DFT results

crystal; system; functional; remark; barrier height from the adsorbed reactant to the transition state [eV]
reaction Ru(CH2CHCHCH2)(PhEt)* → Ru(cyclo[C(CH2CH2)CHCHCHCHCH])(CH2CHCHCH2)* + H* on Ru(10-15) precovered with 11.8 H per nm²; 1.69 nm² cell, PhEt: ethylbenzene; RPBE//rev-vdW-DF2; an adsorbate's ring lies on the surface, and has nearly left its metal; 1.52